| Formula | Symmetry | Method | Result |
|---|---|---|---|
| Sr6IrZn | C2/m | r2SCAN+rVV10 | maximum ρλ over the transport axes 35.2 ×10⁻¹⁶ Ω m² |
| Ca₂Cu | Pnma | DFT-r2SCAN | maximum ρλ over the transport axes 24.1 ×10⁻¹⁶ Ω m² |
| ScAuIn | P6₃/mmc | DFT-r2SCAN | maximum ρλ over the transport axes 16.2 ×10⁻¹⁶ Ω m² |
| La₂CuAu₃Zn₄ | P4̄m2 | DFT-r2SCAN | maximum ρλ over the transport axes 21.0 ×10⁻¹⁶ Ω m² |
| ordered ZrAs₀.₅P₀.₅ | P6₃/mmc | DFT-r2SCAN | maximum ρλ over the transport axes 43.1 ×10⁻¹⁶ Ω m² |
| Sc₃ZrSi₈ | Pmm2 | DFT-r2SCAN | maximum ρλ over the transport axes 41.9 ×10⁻¹⁶ Ω m² |
| LaCo5 | Imma | DFT-r2SCAN | maximum ρλ over the transport axes 19.1 ×10⁻¹⁶ Ω m²; current spin polarisation P 58 % |
| YIrPtGe₂ | P4/nmm | DFT-r2SCAN | maximum ρλ over the transport axes 39.7 ×10⁻¹⁶ Ω m² |
| Ni2VSn | C2/m | DFT-r2SCAN | maximum ρλ over the transport axes 53.4 ×10⁻¹⁶ Ω m² |
| Y₄AuAsTe₂ | P2/m | r2SCAN+rVV10 | maximum ρλ over the transport axes 29.8 ×10⁻¹⁶ Ω m² |
| Cr3Mn3B4 | Amm2 | DFT-r2SCAN | maximum ρλ over the transport axes 31.4 ×10⁻¹⁶ Ω m²; current spin polarisation P -31 % |
| La₂Pt₃Ge₄Si | P4̄m2 | DFT-r2SCAN | maximum ρλ over the transport axes 32.3 ×10⁻¹⁶ Ω m² |
| NiPdAl₂ | P4/mmm | DFT-r2SCAN | maximum ρλ over the transport axes 8.67 ×10⁻¹⁶ Ω m² |
| RhPtZn6 | Pmm2 | DFT-r2SCAN | maximum ρλ over the transport axes 21.7 ×10⁻¹⁶ Ω m² |
| Au₆SnSb | I4/mmm | DFT-r2SCAN | maximum ρλ over the transport axes 22.5 ×10⁻¹⁶ Ω m² |
| La₃Zn₂Al₃ | Cmcm | DFT-r2SCAN | maximum ρλ over the transport axes 68.2 ×10⁻¹⁶ Ω m² |